F-for-O substitution in amorphous In-Zn oxide with 5 In to every 1 Zn, O site with Zn–O = 1.93 Å and In–O = 2.10, 2.14 Å before defect formation by r2SCAN (remark: a learned potential made the glass; not checked against measurements; one site in one model) => Fermi level, counted upwards from the conduction band minimum, at which the ion takes two electrons and parts into a neutral O vacancy and a distant ion (charge +1) 1.66 eV
interstitial O₂ in amorphous Ga-Zn-O (Ga:Zn = 5:1), void-adjacent site average by HSE06 (relaxed in HSE06) (remark: a learned potential made the glass; not checked against measurements; it may sooner change its charge at most sites; a lower hop is often missed; one hop doesn't show how mobile it is) => lowest single-hop barrier (charge 0, O2 moves to another place) 1.83 eV
H_i near the o-HfO₂(100)/a-Al₂O₃ interface, 1.5 Å into the orthorhombic HfO2 from interface 1, bonded to 1 Hf + 1 O at charge +1, bonded to 2 Hf at charge -1 by r2SCAN (remark: one site in one model; the same calculation in HSE06 missed its lab check) => transition level above valence band of orthorhombic HfO2 (+1/-1) 3.18 eV
reaction Al(CH₃)₂Cl* → Al(CH₃)Cl* + CH₃* on the Al/Ni termination of NiAl(110) precovered by CH₃ at 7.5 per nm², cell cross-section 0.94 nm^2 by harmonic transition-state theory on rev-vdW-DF2 (remark: this method missed its lab check on clean surfaces' barriers; the layer has a lower arrangement that the search missed; the barrier may be far too high, as the path may not begin at the reactant's lowest pose; the saddle has no imaginary mode on a rigid slab; the layer rearranges into a higher form than its reference, and a lower one may exist; may be too fast, as any rise to the separated fragments isn't counted) => log10 of the reaction probability per collision from the gas (300 °C, if the layer doesn't block it) -12.1
bare tetragonal W2N(001), of the β-Mo2N type, ordered monolayer of the amine C12H27N (R-NH2 → RNH2*, R = dodecyl), 3.64 molecules per nm², 2 per cell by rev-vdW-DF2 (remark: this kind of calculation missed its lab check) => monolayer thickness (from the uncoated surface's top atom to the molecules', not counting H) 11.7 Å
4H-SiC (P63mc), Mn on Si's site, 4H polytype, quasi-cubic (k) Si site, charge -1, 4 unpaired electrons by HSE06 (partly with r²SCAN force constants) + T-matrix (remark: not checked against measurements; the defect's scattering is probably a little low; a charged defect's resonance can depend on the cell's size; leaves out scattering by the defect's spin or reorientation; rough, as its electronic state depends on the k-points) => lowest resonant phonon-scattering frequency (sharp or broad, from the scattering phase shifts) 5.0 THz
Si(110) with adsorbed H covering the rest of the surface, band of the Si-H stretch of SiH bonded to Ge and two Si (one mode per cell) beside the reacting site before the step SiHCl3(g) → SiHCl2* + Cl* (at two bonded surface atoms (bare Ge and bare Ge)), supercell cross-section 1.3 nm² by PBEsol => mean length of the stretching bonds 1.513 Å
ordered Ga₀.₈₇₅Al₀.₁₂₅As (#216), O interstitial defect, ordered compound, μi set to the pure elements by HSE06 (remark: a lower state may be missing; not checked against measurements) => formation energy with Fermi level in mid gap -1.38 eV, most stable charge with Fermi level in mid gap 0.00 e, formation energy with Fermi level at valence band top (charge 0) -1.38 eV, formation energy with Fermi level at valence band top (charge -2) 1.37 eV
hydroxylated rutile SnO2(110), with 4.7 terminal OH and 4.7 bridging OH per nm², ordered monolayer of the silanetriol C18H40O3Si (O-H* + R-Si(OH)3 → O-Si(OH)2R* + H2O, R = octadecyl), areal density 4.66 nm⁻², 2-molecule supercell by optB88-vdW on rev-vdW-DF2 geometries (remark: not checked against measurements; sensitive to the slab's thickness; the silanes aren't cross-linked) => reaction energy per molecule (from the uncoated surface and the gas, negative if favourable) -2.39 eV
molybdenum monophosphide (#187), Fe diffusing by the vacancy mechanism, substituting for Mo, as a complex with a vacant Mo site by PBEsol on r²SCAN geometries => magnetic moment of Fe (at the transition state) 1.11 μB
amorphous Al₂O₃ with 7.2 OH groups/nm², surface O atom (bonded to H and Al, and to In of the adsorbate; 0.5 Å below the adsorbate-free surface's top heavy atom) beside the adsorbed product of the step O-H* + InMe3 → O-InMe2* + CH4, adsorbed at an areal density of 0.90/nm² by PBEsol ΔSCF on r²SCAN+rVV10 geometries (remark: its lab check passed, but had no case like this; one small patch, and a learned potential made the glass; the surface is metastable, as it has a lower form; the product may have lower forms) => core-level O 1s binding energy (from the vacuum level of the adsorbate-free surface, calibrated to one measured line) 537.25 eV, core-level O 1s binding-energy shift (relative to the substrate's own line) 1.21 eV
elementary step H₂* → 2 H* on the Al/Sc-terminated (111) surface of Al₃Sc bearing 8.6 preadsorbed Cl per nm², cell cross-section 1.16 nm^2 by harmonic transition-state theory on r²SCAN+rVV10//rev-vdW-DF2 (remark: the same calculation in rev-vdW-DF2 missed its lab check on clean surfaces' barriers) => log10 of the forward rate constant in s⁻¹ (200 °C) 5.8, log10 of the forward rate constant in s⁻¹ (300 °C) 6.4, log10 of the forward rate constant in s⁻¹ (400 °C) 6.8, log10 of the backward rate constant in s⁻¹ (300 °C, per site at unit coverages) 3.7, log10 of the reaction probability per collision from the gas (300 °C, if the layer doesn't block it) -5.0
amorphous Ga-Zn-O with Ga:Zn = 1:2, O atom (bonded to 3 Zn; 3.06 Å from the defect) at an O vacancy holding one H (charge -1; as H on metal; the missing O was bonded to 1 Ga and 3 Zn; nearest metals Zn at 1.3 Å, Ga at 1.7 Å, Zn at 2.0 Å, Zn at 2.1 Å and Zn at 3.2 Å) by r2SCAN (remark: such values missed their lab check; a learned potential made the glass; it may ionize in a larger cell; metals trap two of the electrons, and in HSE06 such forms are almost never as stable as charge +1) => quadrupole coupling C_Q of ¹⁷O 3.37 MHz, field-gradient asymmetry η 0.43
amorphous SiO₂ with a surface OH density of 4.1 nm⁻², reaction O-H* + O-Sn(OH)3* → (O)2Sn(OH)2* + H2O (condensation; following O-H* + SnCl4 → O-SnCl3* + HCl and then O-SnCl3* + H2O → O-SnCl2(OH)* + HCl and then O-SnCl2(OH)* + H2O → O-SnCl(OH)2* + HCl and then O-SnCl(OH)2* + H2O → O-Sn(OH)3* + HCl; the grafted Sn is bonded to one O and one OH of the surface), slab area 1.45 nm² per cell by transition-state theory on HSE06-D3(BJ)//r²SCAN+rVV10 (remark: not checked against measurements; one patch of a glass that a learned potential made; the products lie above the transition state) => log10 of the rate constant of crossing the barrier in s⁻¹ (100 °C) 8.6, log10 of the rate constant of crossing the barrier in s⁻¹ (200 °C) 9.4, log10 of the rate constant of crossing the barrier in s⁻¹ (300 °C) 9.9, log10 of the rate constant of crossing the barrier in s⁻¹ (400 °C) 10.2
cubic Y2O3 (Ia-3), F on O's site next to F on O's site, charge +1, spin 1/2, about C1 symmetry, nucleus: Y with 4 O at 2.19 to 2.30 Å and 2 F at 2.32 to 2.42 Å, with the most spin by HSE06 (remark: hardly checked against measurements for such a metal; this charge is never the stable one; the orbital term is left out, and may be large; the isotropic part lacks core polarization) => isotropic ⁸⁹Y hyperfine coupling a -43.8 MHz, axial ⁸⁹Y hyperfine coupling b (A∥ = a + 2b) -4.20 MHz
(001)-oriented SnF₄ surface, reaction Sn(C2H5)4* → Sn vacancy + Sn(C2H5)4(g) at a top Sn atom (originally bonded to 6 F), 1.65 nm^2 surface supercell by RPBE//r²SCAN+rVV10 (remark: not checked against measurements; a ligand is more a radical than an anion; a state is an ion pair, not a neutral adsorbed molecule; a state may be metastable; its electronic state is in doubt) => desorption energy of the etch product -0.44 eV